Cu₃MgFe₂O₈ (R3̄m) by r2SCAN+U, harmonic → r2SCAN+U frequency of the lowest cell-doubling zone-boundary phonon (imaginary modes listed as negative) -355 1/cm, ω_max(Γ) (r2SCAN+U, no LO-TO splitting) 661 1/cm, largest imaginary phonon frequency (r2SCAN+U, reported as negative, 0 if none) -355 1/cm, lowest q = 0 optical phonon wavenumber at the r2SCAN+U level (negative for an unstable mode) -171 1/cm, maximum phonon frequency (r2SCAN+U) 661 1/cm